Compound	Symmetry	Case	Functional	Remark	Result
Ru2MnAs	P4/mmm, #123	neutral vacant As site, 32-atom supercell	GGA-PBEsol	-	electronic density of states near the Fermi level (within about 0.4 eV) 0.551 states/eV per atom; spin polarization P close to the Fermi level 52.39 %; net μ_spin per cell 26.45 μB; maximum site-projected spin moment 3.212 μB
MnFe2Ni	R-3m	-	r²SCAN	doubtful	volume per atom 12.2 Å^3/atom
GeSbF5	P1	Bi substituting for Sb (site 1 of 2), 1 in 4	PET-OMat-S+D3(BJ) (machine-learned potential)	-	ΔE_sub -0.42 eV
Bi2MnMgS4Cl2	C2/m, #12	(0 1 0) surface plane, film 3.8 angstroms in thickness	GGA-PBEsol	not the ground state	magnetization M 0.50 μ_B/atom
Ga2Ni3Mn	P-3m1, #164	(11-20) surface plane, film 8.1 angstroms in thickness	DFT-LDA	-	work function 4.84 eV
Y2MgGeO6	R-3, #148	(11-20) surface plane, film 5.4 angstroms in thickness	HSE	-	computed Eg (direct) 4.781 eV
Hg2MgTe3	Cmc21, #36	-	r2SCAN+SOC	-	effective mass of electrons 0.06 m_e
FeRu3La2	R-3m, #166	neutral vacant Ru site, 24-atom supercell	GGA-PBEsol	-	average outward breathing displacement of the defect's nearest neighbours 0.000 Å; largest displacement of a host atom 0.164 Å